Simulation summary

Crystal & Space group & Case & Functional & Remark & Result \\
\hline
TaVN₂ & Imm2 & - & DFT-PBEsol & doubtful & electronic density of states near the Fermi level (within about 0.2 eV) 0.095 states/eV per atom \\
Zn₂SrSb₂ & P3̄m1 & (0001)-plane biaxial strain: +1.5% & DFT-PBEsol & doubtful & electronic density of states near the Fermi level (within about 0.2 eV) 0.055 states/eV per atom \\
Zn₂AgAu & Fm3̄m & - & DFT (LDA) & - & electronic density of states near the Fermi level (within about 0.2 eV) 0.229 states/eV per atom; average Fermi velocity 14.47 10⁵ m/s; G_VRH 28.66 GPa; Young's modulus (Voigt–Reuss–Hill average) 80.74 GPa; c11 156.1 GPa; c12 143.0 GPa \\
AuScGe & P6₃mc & (0001)-plane biaxial strain: -1% & DFT-PBEsol & doubtful & electronic density of states near the Fermi level (within about 0.2 eV) 0.180 states/eV per atom \\